According to hybrid DFT (HSE06), oxygen vacancy near the a-Al2O3/a-InGaZn4O7 interface (with the Fermi level at the a-InGaZn4O7 VBM and O2 molecules as reference state, 3.8 Å into a-InGaZn4O7 from interface 2, bonds to 1 gallium, 1 indium and 1 zinc) (remark: one site in one model; not checked against measurements) has a formation energy (charge +1) of 2.41 eV and a formation energy (charge 0) of 3.82 eV.
At the hybrid DFT (HSE06) level, Al on a lattice site in diamond (C) (charge 0, spin 1/2, about C3v symmetry, nucleus: C with 4 C at 1.52 to 1.56 Å, 4.17 Å from the atom with the most spin, mean of 3 alike) shows an isotropic ¹³C hyperfine coupling a of 0.91 MHz, an axial ¹³C hyperfine coupling b (A∥ = a + 2b) of 2.00 MHz, a net spin on the atom (in its Voronoi cell) of 0.012 electrons and a net p spin on the atom (in its PAW sphere) of 0.009 electrons.
According to RPBE on r2SCAN geometries, a Mo-on-Ta substitution in hexagonal TaSi2 (P6_222) (Δμi ≤ 0 and vacancy E_f ≥ 0 as the only bounds on the rich limits, no limits from other compounds) (remark: not checked against measurements) has a solution energy (Ta-rich, Mo from bulk Mo) of 0.17 eV and a solution energy (Si-rich, Mo from bulk Mo) of -1.16 eV.
At the rev-vdW-DF2 level, single Sc atom on unsupported 1H-phase TaS2 monolayer with one Ta atom removed (remark: not checked against measurements; the atom falls into the opening, which then holds it; a hop in from further out wasn't calculated; leaving the opening costs more) shows a barrier to pass through the sheet from where it lands of 0.00 eV.